DFT results

At the PET-OMAD-S (machine-learned potential) level, TiNb2Ru2N5 (P3m1, no. 156) shows a lowest zone-centre optic mode frequency (negative when imaginary) of -170.5 1/cm.
At the DFT-r2SCAN level, zinc-blende InP (F-43m) (+1% biaxial strain in the (110) plane) shows a lowest zone-centre optic mode frequency (negative when imaginary) of 288.4 1/cm.